Computed values

[transition-state theory on HSE06-D3(BJ)//r2SCAN+rVV10] H-Ge(100) surface (2×1, 1 H on each dimer atom), etch step (*Ge)2(*GeH)GeH + HCl(g) → (*Ge)2(*GeH)GeCl + H2(g) (HCl replacing H), in-plane cell area of 1.28 nm² (remark: r2SCAN+rVV10 missed its lab check on barriers): log10 of the elementary-step rate per free surface site in s⁻¹ from the gas at p = 1 Torr and T = 25 °C = -12.6, log10 of the elementary-step rate per free surface site in s⁻¹ from the gas at p = 1 Torr and T = 250 °C = -5.5, log10 of the elementary-step rate per free surface site in s⁻¹ from the gas at p = 1 Torr and T = 600 °C = -1.6, log10 of the elementary-step rate constant in s⁻¹ from the adsorbed state at T = 25 °C = -7.4, log10 of the elementary-step rate constant in s⁻¹ from the adsorbed state at T = 250 °C = 1.2
[transition-state theory on r2SCAN+rVV10] alpha-cristobalite SiO2 (101) surface, single silanol coverage 4.9 /nm², reaction O-HfCl3* + H2O2 → O-HfCl2(OOH)* + HCl (co-reactant's ligand exchange; following O-H* + HfCl4 → O-HfCl3* + HCl; the grafted Hf is bonded to one O and one OH of the surface), surface supercell of 1.63 nm² (remark: this method missed its lab check on barriers; the products lie above the transition state): common logarithm of the barrier-crossing frequency per free site, in s⁻¹, from the gas at 1 Torr and 200 °C = 2.2, common logarithm of the barrier-crossing frequency per free site, in s⁻¹, from the gas at 1 Torr and 300 °C = 1.8, common logarithm of the barrier-crossing frequency per free site, in s⁻¹, from the gas at 1 Torr and 400 °C = 1.5, log10 k_ads→TS (k in s⁻¹) at 100 °C = 1.1, log10 k_ads→TS (k in s⁻¹) at 200 °C = 3.4, log10 k_ads→TS (k in s⁻¹) at 300 °C = 4.8
[transition-state theory on HSE06-D3(BJ)//r2SCAN+rVV10] Si(111), with one H on each top Si atom, etch step (*Si)GeI3 + H(g) → *Si• + GeHI3(g) (H• breaking the last Ge-Si back bond, from the Ge side), 1.15 nm² cell (remark: this method missed its lab check on barriers; semilocal DFT tends to lower or remove radicals' barriers): log10 of the gas-surface reaction rate per open site in s⁻¹ at 1 Torr and 25 °C, gas phase as the initial state = 1.4, log10 of the gas-surface reaction rate per open site in s⁻¹ at 1 Torr and 250 °C, gas phase as the initial state = 3.1, log10 of the gas-surface reaction rate per open site in s⁻¹ at 1 Torr and 600 °C, gas phase as the initial state = 4.0
[transition-state theory on r2SCAN+rVV10] Si0.5Ge0.5(100)-(2×1), with one H on each dimer atom, etch step (*Ge)2(*SiH)GeH + H2O(g) → (*Ge)(*SiH)GeH(OH) + *GeH (H2O breaking the Ge-Ge back bond), 1.22 nm² cell (remark: this method missed its lab check on barriers; one random arrangement of the alloy): log10 of the gas-surface reaction rate per open site in s⁻¹ at 1 Torr and 25 °C, gas phase as the initial state = -20.5, log10 of the gas-surface reaction rate per open site in s⁻¹ at 1 Torr and 250 °C, gas phase as the initial state = -10.7, log10 of the gas-surface reaction rate per open site in s⁻¹ at 1 Torr and 600 °C, gas phase as the initial state = -5.3, log10 k_ads→TS (s⁻¹) at 25 °C, adsorbed state as reactant = -14.9, log10 k_ads→TS (s⁻¹) at 250 °C, adsorbed state as reactant = -3.8
[transition-state theory on ωB97M-V//r2SCAN+rVV10] H-covered GaP(001)-2×2, reaction Al(CH3)3(g) + H* → Al(CH3)2* + CH4(g) (exchange with a surface group; the molecule's C atom bonds to the surface group's H atom, and the rest of the molecule stays on the surface) at a surface P atom, one H on each dimer, 1.18 nm² cell (remark: not checked against measurements): common logarithm of the barrier-crossing frequency per free site, in s⁻¹, from the gas at 1 Torr and 400 °C = -0.9, common logarithm of the barrier-crossing frequency per free site, in s⁻¹, from the gas at 1 Torr and 550 °C = -0.7, common logarithm of the barrier-crossing frequency per free site, in s⁻¹, from the gas at 1 Torr and 700 °C = -0.5, log10 k_ads→TS (k in s⁻¹) at 400 °C = 4.2, log10 k_ads→TS (k in s⁻¹) at 550 °C = 5.7, log10 k_ads→TS (k in s⁻¹) at 700 °C = 6.8
[transition-state theory on RPBE//r2SCAN+rVV10] clean (2×2)-reconstructed GaAs(111)B surface, reaction PH3(g) → PH2* + H* (dissociative adsorption) at two atoms of one trimer (bare As and bare As), surface supercell of 1.66 nm² (remark: r2SCAN+rVV10 missed its lab check on barriers): common logarithm of the barrier-crossing frequency per free site, in s⁻¹, from the gas at 1 Torr and 400 °C = -10.7, common logarithm of the barrier-crossing frequency per free site, in s⁻¹, from the gas at 1 Torr and 550 °C = -8.1, common logarithm of the barrier-crossing frequency per free site, in s⁻¹, from the gas at 1 Torr and 700 °C = -6.3
[transition-state theory on ωB97M-V//r2SCAN+rVV10] clean anatase TiO2 (101) slab, etch step *TiF2 + HF(g) → *TiF2-F + H (on 1 O) (HF splitting its H-F bond; once the site has reacted with 2 HF), cell area 1.16 nm² (remark: not checked against measurements; a lower path may exist): log10 of the gas-surface reaction rate per open site in s⁻¹ at 1 Torr and 250 °C, gas phase as the initial state = 3.3, log10 of the gas-surface reaction rate per open site in s⁻¹ at 1 Torr and 600 °C, gas phase as the initial state = 3.0, log10 k_ads→TS (s⁻¹) at 25 °C, adsorbed state as reactant = 3.6, log10 k_ads→TS (s⁻¹) at 250 °C, adsorbed state as reactant = 7.4, log10 k_ads→TS (s⁻¹) at 600 °C, adsorbed state as reactant = 9.4
[transition-state theory on ωB97M-V//r2SCAN+rVV10] fluorinated monoclinic HfO2(-111) surface at a F coverage of 18.3 nm⁻², ligand transfer F* + In(CH3)3 → CH3* + InF(CH3)2, which hands CH3 to a top Hf atom (originally bonded to 5 F and 3 O), cell area 1.31 nm² (remark: r2SCAN+rVV10 missed its lab check on barriers; a barrierless path may exist; a lower path may exist; the products lie above the transition state; the starting site has a lower form; the surface is metastable, as it has a lower form): log10 of the gas-surface reaction rate per open site in s⁻¹ at 1 Torr and 150 °C, gas phase as the initial state = -0.3, log10 of the gas-surface reaction rate per open site in s⁻¹ at 1 Torr and 250 °C, gas phase as the initial state = -0.3, log10 of the gas-surface reaction rate per open site in s⁻¹ at 1 Torr and 350 °C, gas phase as the initial state = -0.3, log10 k_ads→TS (s⁻¹) at 150 °C, adsorbed state as reactant = 4.5, log10 k_ads→TS (s⁻¹) at 250 °C, adsorbed state as reactant = 5.8, log10 k_ads→TS (s⁻¹) at 350 °C, adsorbed state as reactant = 6.6
[transition-state theory on rev-vdW-DF2//r2SCAN+rVV10] β-Si3N4(0001) with 6.0 NH2 and 6.0 NH per nm², etch step (*N)2SiF2 + HCOOH(g) → (*N)SiF2(OCHO) + *NH (HCOOH breaking the Si-N back bond; once the site has reacted with 1 HF; the site also has a dative bond to *NH2), 1.50 nm² cell (remark: r2SCAN+rVV10 missed its lab check on barriers): log10 of the elementary-step rate per free surface site in s⁻¹ from the gas at p = 1 Torr and T = 250 °C = -25.1, log10 of the elementary-step rate per free surface site in s⁻¹ from the gas at p = 1 Torr and T = 600 °C = -15.3, log10 of the elementary-step rate constant in s⁻¹ from the adsorbed state at T = 25 °C = -44.3, log10 of the elementary-step rate constant in s⁻¹ from the adsorbed state at T = 250 °C = -20.5, log10 of the elementary-step rate constant in s⁻¹ from the adsorbed state at T = 600 °C = -7.9
[transition-state theory on r2SCAN+rVV10] otherwise hydrogen-terminated 4H-SiC(0001) surface with steps one bilayer high, reaction SiCl4(g) → SiCl3* + Cl* (dissociative adsorption; SiCl3 goes to the C atom and Cl to the Si atom) at an atom of a step's edge and the lower terrace's nearest (bare C and bare Si), surface supercell of 2.62 nm² (remark: this method missed its lab check on barriers): common logarithm of the barrier-crossing frequency per free site, in s⁻¹, from the gas at 1 Torr and 1100 °C = 1.7, common logarithm of the barrier-crossing frequency per free site, in s⁻¹, from the gas at 1 Torr and 1350 °C = 1.7, common logarithm of the barrier-crossing frequency per free site, in s⁻¹, from the gas at 1 Torr and 1600 °C = 1.8
[transition-state theory on rev-vdW-DF2//r2SCAN+rVV10] clean InP(001) with the (2×4) mixed-dimer reconstruction, reaction AsH3(g) → AsH2* + H* (dissociative adsorption; AsH2 goes to the In atom and H to the P atom) at the two atoms of one dimer (bare In and bare P), surface supercell of 2.77 nm² (remark: r2SCAN+rVV10 missed its lab check on barriers): common logarithm of the barrier-crossing frequency per free site, in s⁻¹, from the gas at 1 Torr and 400 °C = -0.5, common logarithm of the barrier-crossing frequency per free site, in s⁻¹, from the gas at 1 Torr and 550 °C = 0.2, common logarithm of the barrier-crossing frequency per free site, in s⁻¹, from the gas at 1 Torr and 700 °C = 0.6, log10 k_ads→TS (k in s⁻¹) at 400 °C = 6.5, log10 k_ads→TS (k in s⁻¹) at 550 °C = 7.5, log10 k_ads→TS (k in s⁻¹) at 700 °C = 8.2
[transition-state theory on r2SCAN+rVV10] amorphous Al2O3 with 7.2 × 10¹⁴ F atoms/cm², etch step *AlF + HCl(g) → *AlF-Cl + H (on 1 O) (HCl splitting its H-Cl bond), at a site with one Al that starts bonded to F at 1.78, O at 1.80, O at 1.88, O at 1.88 and O at 1.88 Å, 1.11 nm² cell (remark: not checked against measurements; a lower path may exist; a surface atom is also pulled from its site; one patch of a glass that a learned potential made; one site of one small amorphous model; the surface is metastable, as it has a lower form): log10 of the elementary-step rate per free surface site in s⁻¹ from the gas at p = 1 Torr and T = 600 °C = 4.3, log10 of the elementary-step rate constant in s⁻¹ from the adsorbed state at T = 25 °C = 6.9, log10 of the elementary-step rate constant in s⁻¹ from the adsorbed state at T = 250 °C = 9.5, log10 of the elementary-step rate constant in s⁻¹ from the adsorbed state at T = 600 °C = 10.9